Simulation summary

freestanding anatase-phase (I41/amd) TiO2 nanosheet with (112) faces and 3 cation layers, unpassivated; r2SCAN+rVV10 (remark: not checked against measurements; these methods wrongly put other TiO2 phases below rutile); relative energy with respect to the bulk rutile phase (P42/mnm) 689.1 meV per cation; energy of the bulk counterpart above bulk rutile (P42/mnm) -4.3 meV per cation